DFT results

VMn5Ru6 (space group No. 65) by DFT (r2SCAN) → magnetisation μ0M 1.21 T, spin polarisation at the Fermi level 69 %
Ba2CrO4 (space group Pnma) by r2SCAN+U → magnetisation μ0M 0.098 T
Rb3Gd(PO4)2 (space group No. 164) by DFT (r2SCAN) → magnetisation μ0M 0.35 T
HfCoRhPt (space group Pmmm) by DFT (r2SCAN) → magnetisation μ0M 0.33 T, spin polarisation at the Fermi level -67 %
Sr2LaAg (space group P4mm) by DFT (r2SCAN) → magnetisation μ0M 0.049 T, spin polarisation at the Fermi level 8 %
CrHfTe4 (space group No. 10) by r2SCAN+rVV10 → magnetisation μ0M 0.18 T, spin polarisation at the Fermi level 36 %
RbCeSn2Cl8 (space group No. 12) by r2SCAN+U → magnetisation μ0M 0.028 T
Ni2Rh (space group No. 11) by DFT (r2SCAN) → magnetisation μ0M 0.80 T, spin polarisation at the Fermi level -51 %
Ni3As (space group No. 63) by DFT (r2SCAN) → magnetisation μ0M 0.060 T, spin polarisation at the Fermi level -8 %
Fe2Pd3Pt (space group No. 63) by DFT (r2SCAN) → magnetisation μ0M 1.06 T, spin polarisation at the Fermi level -49 %
Ca5Cr3O12 (space group No. 62) by r2SCAN+U → magnetisation μ0M 0.17 T, spin polarisation at the Fermi level 100 %
NaPuO(PO4) (space group No. 15) by r2SCAN+U → magnetisation μ0M 0.40 T
MnRhCuSn (space group F-43m) by DFT (r2SCAN) → magnetisation μ0M 0.80 T, spin polarisation at the Fermi level -10 %
Sc11Ru4Sn9 (space group Cmmm) by DFT (r2SCAN) → magnetisation μ0M 0.035 T, spin polarisation at the Fermi level 2 %
CoCuSb (space group No. 129) by DFT (r2SCAN) → magnetisation μ0M 0.35 T, spin polarisation at the Fermi level 1 %
Sr3LaNi2O8 (space group No. 38) by r2SCAN+U → magnetisation μ0M 0.065 T, spin polarisation at the Fermi level 100 %